| Crystal | Space group | Case | Functional | Cleavage energy [J/m²] |
|---|---|---|---|---|
| ordered GaTe₀.₅Se₀.₅ | Pnma | atomically thin sheet, 2-layer-thick film | DFT (LDA) | 0.1 |
| Zr₃NbTe₈ | R-3m | atomically thin sheet, 1L | BEEF-vdW | 0.2 |